DFT results

r²SCAN gives NaAcTiO$_{4}$ (space group P4/nmm, no. 129) a calculated lowest direct bandgap of 3.16 eV and a calculated E$_{g}$^SOC of 2.89 eV.
r²SCAN gives RbTl$_{2}$PaF$_{8}$ (space group I$\bar{4}$m2, no. 119) a calculated lowest direct bandgap of 3.82 eV and a calculated E$_{g}$^SOC of 3.52 eV.
r²SCAN+U gives ZnMn$_{4}$F$_{10}$ (space group R$\bar{3}$m, no. 166) a calculated lowest direct bandgap of 3.70 eV.
HSE predicts that KInAs (space group C2/m) has a calculated lowest direct bandgap of 1.19 eV and a calculated E$_{g}$^SOC of 0.90 eV.
HSE gives BiNiV$_{2}$O$_{8}$ (space group P$\bar{3}$m1, no. 164) a calculated lowest direct bandgap of 1.73 eV and a calculated E$_{g}$^SOC of 0.95 eV.
HSE gives MnN$_{2}$O$_{2}$ (space group P2$_{1}$/m, no. 11) a calculated lowest direct bandgap of 4.00 eV.
HSE gives SO3 (space group P21/c) a calculated lowest direct bandgap of 7.59 eV and a calculated E$_{g}$^SOC of 7.49 eV.
r²SCAN+rVV10 predicts that C$_{16}$H$_{12}$Br$_{2}$N$_{4}$Zn (space group P$\bar{1}$, no. 2) has a calculated lowest direct bandgap of 2.47 eV.